First-principles data

Formula	Space group	Case	Functional	Remark	Result
the reaction Rh(C2H5)Cl2* + H* → RhCl2* + C2H6* on Al/Rh-terminated RhAl(110)	-	-	harmonic transition-state theory on optB88-vdW//rev-vdW-DF2	the same calculation in rev-vdW-DF2 missed its lab check on barriers	base-10 logarithm of the per-site forward rate constant in s⁻¹ at 200 °C and unit coverages 4.8; base-10 logarithm of the per-site forward rate constant in s⁻¹ at 300 °C and unit coverages 6.3; base-10 logarithm of the per-site forward rate constant in s⁻¹ at 400 °C and unit coverages 7.5; log10 of the reverse rate constant in s⁻¹ at 300 °C, per site at unit coverages 1.7
cubic platinum	Fm-3m	Pd solute atom at an Pt lattice site, coherent TB on (111),	PBEsol on r2SCAN geometries	not checked against measurements	segregation energy at the site closest to the fault plane (negative = bound) -0.001 eV; minimum segregation energy among sites near the fault, negative if attractive -0.009 eV
amorphous SiO2 with a surface OH density of 4.1 nm⁻²	-	C atom (in C2F3O2; bonded to 2 O and C) of the adsorbed product of the step OH* + CF3COOH → O2CCF3* + H2O, surface coverage 0.69 nm⁻²	HSE06 ΔSCF on r2SCAN+rVV10 geometries	not checked against measurements; one small patch, and a learned potential made the glass; the surface is metastable, as it has a lower form; the product may have lower forms; less sure, as electrons probably drifted into a level that the hole pulls down	C 1s binding energy shift relative to C bonded to 2 O and C in gas-phase CF3COOH -0.48 eV
wurtzite AlN with Mg on 8.33% of the cation sites and Ti on 8.33% of the cation sites	-	(0001) film at +3% biaxial strain, one quasi-random Al40Mg4Ti4N48 cell	LDA	the same calculation in r2SCAN+rVV10 missed its lab check	high-frequency relative permittivity ε∞ perpendicular to c 5.01; ε∞ parallel to c 5.40
amorphous InGaZnO4	-	O atom (bonded to 2 Ga and 1 Zn; 2.82 Å from the defect) at interstitial H (charge -1; as a hydroxyl; nearest metals Zn at 2.4 Å, Ga at 2.5 Å, Ga at 2.7 Å, Zn at 2.9 Å and Zn at 2.9 Å)	HSE06 on r2SCAN geometries	such values missed their lab check; a learned potential made the glass; it may ionize in a larger cell; metals trap two of the electrons, and in HSE06 such forms are almost never as stable as charge +1	oxygen-17 quadrupolar coupling C_Q 4.35 MHz
amorphous In-Ga-Zn oxide (In:Ga:Zn = 1:3:2)	-	Ga atom (bonded to 4 O; 3.03 Å from the defect) at an O vacancy (charge +2; the missing O was bonded to 2 In and 1 Ga; nearest metals Ga at 2.0 Å, Ga at 2.4 Å, In at 2.4 Å, In at 3.0 Å and Ga at 3.0 Å)	r²SCAN	not checked against measurements; a learned potential made the glass; includes a lasting rearrangement of the glass; without the cell's charged background, about 0.2 eV higher per unit of positive charge; with the core hole its sign may differ	initial-state Ga 1s core-level shift (CLS) from the mean Ga binding energy in the defect-free film -0.44 eV; initial-state contribution to the Ga 1s binding energy shift, referenced to the same atom with no defect present 0.08 eV
corundum (alumina)	-	C interstitial, M_tot = 0 μ_B at q = +4, M_tot = 1 μ_B at q = +3, metastable state at q = +3	r²SCAN	the same atoms are lower as another defect; an unsure charge correction	total mass-weighted distortion ΔQ (+4/+3) 4.21 amu^½ Å; largest shift in atomic position between the relaxed +4 and +3 charge states 0.77 Å
gaseous 4-methylamino-3-penten-2-one (Hacnac)	-	O atom (bonded to C; accepting an H bond from N), isolated molecule	RPBE ΔSCF on r2SCAN+rVV10 geometries	-	O 1s photoelectron peak position on a vacuum-referenced binding-energy scale calibrated with one experimental line 535.99 eV; O 1s binding energy shift relative to O bonded to 2 H in gas-phase H2O -3.91 eV
β-Si3N4(0001) with 6.0 OH and 6.0 NH per nm²	-	reaction N-H* + hexyne → N-(hexyne·H)* (hexyne = 3-hexyne), 1.50 nm² cell	rev-vdW-DF2//r2SCAN+rVV10	r2SCAN+rVV10 missed its lab check on barriers; a higher saddle may lie on the way; an unconfirmed saddle; the slab has a lower form	transition-state energy relative to the adsorbed state 3.73 eV; ETS relative to the separated reactants 3.16 eV
clean Si(111)-2×2 with adatoms	-	band of the wag of BH2 bonded to Si (one mode per cell) at the reacting site after the step BH3(g) → BH2* + H* (at an adatom and the nearest rest atom (bare Si and bare Si)), 1.5 nm² per periodic cell	r2SCAN+rVV10	not checked against measurements; this method's intensities are noisy on Si and Ge, and weak ones by twofold or more; the product may have lower forms	integrated IR absorption intensity per cell, polarised along the surface normal 4.3 km/mol
SiCl2F2 adsorbate on Ni-terminated δ-Ni2Si(100) (lattice axes b < a < c)	-	-	r2SCAN+rVV10//rev-vdW-DF2	the same calculation in rev-vdW-DF2 missed its lab check on binding energies	free energy of adsorption with harmonic vibrational contributions at 200 °C and 10 Pa 0.30 eV; free energy of adsorption with harmonic vibrational contributions at 300 °C and 10 Pa 0.55 eV; free energy of adsorption with harmonic vibrational contributions at 400 °C and 10 Pa 0.80 eV
the gas-phase dissociative ionization e⁻ + Ir(EtCp)(C2H4)2 → Ir(C2H4)2⁺ + EtCp + 2 e⁻	-	-	PBE0-D3(BJ)//ωB97X-D3(BJ)	not checked against measurements; a ground state's spin is unsure	0 K thermochemical limit for the reaction 11.22 eV
C2H6 on hydroxylated anatase TiO2(001) with 4.7 terminal OH per nm²	-	molecularly adsorbed at 0.78 per nm²	r2SCAN+rVV10	the real surface's reconstruction is left out	surface deformation energy 0.01 eV; adsorbate deformation energy 0.00 eV; interaction energy of the deformed adsorbate and surface -0.28 eV; non-local dispersion part of the adsorption energy -0.16 eV
gaseous ruthenium tetroxide (RuO4)	-	O atom (bonded to Ru; one of 4 alike), isolated molecule	PBEsol ΔSCF on r2SCAN+rVV10 geometries	its lab check passed, but lacked some of these elements	O 1s photoelectron peak position on a vacuum-referenced binding-energy scale calibrated with one experimental line 539.41 eV; O 1s binding energy shift relative to O bonded to 2 H in gas-phase H2O -0.49 eV
an O vacancy with added N near the interface of amorphous Al2O3 on amorphous InGaZn4O7	-	5.2 Å into the amorphous Al2O3 from interface 1	r²SCAN	one site in one model; the same calculation in HSE06 missed its lab check	(+1/-1) charge transition level above the a-InGaZn4O7 VBM 1.16 eV
gas-phase electron-impact dissociative ionization e + GaHCl2 → GaHCl⁺ + Cl + 2e	-	-	r2SCAN-D4//ωB97X-D3(BJ)	not checked against measurements	0 K thermochemical limit for the reaction 11.96 eV
gaseous HONO	-	name: nitrous acid	ωB97M-V//ωB97X-D3(BJ)	-	proportion of O 2p character in the vertically ionised molecular orbital 70 %; proportion of N 2p character in the vertically ionised molecular orbital 15 %; proportion of N 2s character in the vertically ionised molecular orbital 10 %; r_rms of the orbital vacated on vertical ionisation 1.2 Å
the gas-phase dissociation Ni(dmamp)2 → Ni(dmamp) + dmamp	-	dmamp: 1-dimethylamino-2-methyl-2-propoxo	r2SCAN-D4//ωB97X-D3(BJ)	not checked against measurements; the double hybrid and the other functionals disagree	bond dissociation energy at 0 K 4.52 eV
gas-phase ion-pair formation e⁻ + Et2S2 → CH3CH2SS⁻ + C2H5⁺ + e⁻	-	parent molecule: diethyl disulfide	B2GP-PLYP-D3(BJ)//ωB97X-D3(BJ)	not checked against measurements	0 K thermochemical limit for the reaction 8.81 eV
aqueous Ga(OH)2(H2O)-AsH2 + HCl reaction (Ga–As cleavage, GaAs cluster model)	-	adduct-free direct pathway, 1 M etchant as a preformed complex, 3 added explicit waters	ωB97M-V/SMD//B3LYP-D4	this method missed its lab check; includes the metal's uptake of water; the metal may hold too few waters	electronic energy change on forming the reactant complex from the isolated reactants -102.3 kJ mol⁻¹; electronic energy of the first transition state relative to the separated reactants (H transfer) -2.6 kJ/mol; electronic energy of the intermediate relative to the separated reactants (with the bond whole and no new group other than water on the metal) -50.9 kJ/mol; electronic energy of the second transition state relative to the separated reactants (Ga-Cl forms and Ga-As breaks) -50.3 kJ/mol; ΔE_elec of the product complex vs. separated reactants -86.2 kJ mol⁻¹
gaseous tBuCOOH	-	name: pivalic acid	binary-encounter-Bethe (BEB) theory on Hartree-Fock orbitals with an ωB97M-V threshold	not checked against measurements	Maxwellian-averaged ionization rate coefficient at an electron temperature of 2 eV 1.4e-16 m³/s; Maxwellian-averaged ionization rate coefficient at an electron temperature of 3 eV 1.5e-15 m³/s; Maxwellian-averaged ionization rate coefficient at an electron temperature of 5 eV 1.3e-14 m³/s; Maxwellian-averaged ionization rate coefficient at an electron temperature of 10 eV 8.1e-14 m³/s
monoclinic hafnium oxide	-	Ti interstitial	r²SCAN	-	Q_Bader(Ti), q = +4 2.20 e; Q_Bader(Ti), q = +3 1.94 e; Q_Bader(Ti), q = +1 1.37 e; Q_Bader(Ti), q = -1 1.07 e; Q_Bader(Ti), q = -2 1.01 e
C_ad on NbSi2(10-12) (Si termination)	-	C coverage 1.0 atoms/nm², lowest-energy site	rev-vdW-DF2	-	Δr_max (host atoms) 0.47 Å; elastic strain energy stored in the host lattice 1.04 eV
InF3 (01-12)	-	reaction In* + 3 F* + 2 Hacac(g) → In vacancy + InF(acac)2(g) + 2 HF(g) at a top In atom (originally bonded to 6 F), 1.17 nm² slab cell	rev-vdW-DF2//r2SCAN+rVV10	r2SCAN+rVV10 missed its lab check on which materials etch	overall reaction energy, normalized per atom removed 3.25 eV
gaseous SnF(NH2)3	-	name: triamidofluorotin	binary-encounter-Bethe (BEB) theory on Hartree-Fock orbitals with an ωB97M-V threshold	not checked against measurements	peak electron-impact TICS 11.6 Å²; peak position of the electron-impact ionization cross section 82 eV
bare W(110) versus amorphous SiO2 with 4.1 OH per nm²	-	initial uptake of (ethylcyclopentadienyl)(pyrrolyl)ruthenium with no inhibitor, precursor at 10 Pa	transition-state theory on optB88-vdW//r2SCAN+rVV10 (no better than guessing on published processes)	r2SCAN+rVV10 missed its lab check on sticking probabilities; first steps on ideal surfaces, not a film's selectivity; one patch of a glass that a learned potential made; the slab has a lower form; this approach missed its lab check on selectivity; uptake on SiO2 is rough; uptake on W(110) may be too high	log10(R_W(110)/R_SiO2) for uptake at 150 °C 0.0; log10(R_W(110)/R_SiO2) for uptake at 350 °C 2.1
OH⁻-mediated Ga–As bond scission in the GaAs model cluster Ga(OH)2(H2O)-AsH2 in water	-	1 further explicit water, etchant at 1 mol/L, hydrolysis	LC-ωPBE-D3(BJ)/SMD//B3LYP-D4	this method missed its lab check; the metal has fewer neighbors than in many solids, so may react far more easily than its film; the metal may hold too few waters; with so few waters the separated reactants lie too high, so the etchant seems too reactive; ωB97M-V's barriers on metals are below measured ones	Gibbs free energy barrier at 25 °C (largest rise from the reactants or any preceding minimum) 95.0 kJ mol⁻¹; lg(k/s⁻¹) per bond from Eyring theory at 25 °C and c(etchant) = 1 mol/L -3.9
dissociation of adsorbed CH2CH(CH)O into adsorbed CH2CH(C)O and H on Mo(321)	-	-	rev-vdW-DF2	-	d(C–H) at the transition state for the bond being cleaved 1.49 Å; absolute value of the transition-state imaginary frequency, frozen slab 862 cm⁻¹; Q_ads^TS (Bader, net) -1.93 e; zero-point energy contribution to the forward activation barrier -0.16 eV
amorphous In-Ga-O with In:Ga = 1:5	-	Ga atom (bonded to 5 O at 1.84 to 2.10 Å), quenched structure 1, no defects	r2SCAN with semicore states	such values missed their lab check; a learned potential made the glass	⁷¹Ga quadrupole coupling constant (C_Q) -18.4 MHz
the second transition state in the aqueous cleavage of the Si-Si bond of SiH(GeH3)2-SiH3 (a cluster model of SiGe) by OH⁻	-	3 further explicit waters, etchant at 1 mol/L, associative path; at this point: Si-Si breaks	B3LYP-D4/C-PCM	-	Si–Si distance to the leaving group 3.001 Å; imag. freq. (abs. value) 117 cm⁻¹
an adlayer of AlF on Al/Ir-terminated IrAl(110)	-	1.02 nm² cell	rev-vdW-DF2	not checked against measurements; the surface itself rearranges; at best metastable in rev-vdW-DF2	ΔE_ads per adsorbate (mean, 12.7 nm^-2, negative = exothermic) -2.41 eV
Mg-Ti codoped zincblende AlN with 8.33% and 8.33% of the cations replaced, respectively	-	unstressed, disorder represented by a single Al40Mg4Ti4N48 quasirandom cell	r2SCAN+rVV10	-	V per cation 21.44 Å3